Formula & Space group & System & Functional & Remark & Result \\
\hline
TaNb2Mo3 & Pmma, #51 & - & r²SCAN+SOC & - & average DOS within approximately ±0.4 eV of the Fermi level 0.721 states/eV per atom \\
V2SiN2S2 & P-6m2, #187 & (11-20)-oriented surface, 4.5 Å film & LDA & doubtful: it includes the strain energy of another functional's geometry & γ_surf 2.07 J m-2 \\
La4PbGeI4 & C2/m, #12 & - & vdW-DF-C09 & - & V/N 37.5 Å3/atom \\
Ca4Al2N & I4_1/amd, #141 & - & LDA & doubtful: it includes the strain energy of another functional's geometry & heat of formation -0.60 eV per atom \\